First-principles data

MgCdTe2 [P3m1] (+1.5% biaxial strain in the (0001) plane, other dimensions held) was studied in DFT-PBEsol, where its frequency of the lowest Γ-point optical mode (negative values denote imaginary frequencies) equals 32.31 cm^-1. AlCl3 [C2/m] (-2.25% biaxial strain in the (001) plane, other dimensions held) was studied in PBE+D3(BJ), where its frequency of the lowest Γ-point optical mode (negative values denote imaginary frequencies) equals 119.7 cm^-1, its mean clamped-ion dielectric constant equals 3.190 and its direction-averaged n(0) equals 1.786. Experimentally, unstrained AlCl3 (C2/m) has a refractive index of 1.56 (at 589 nm).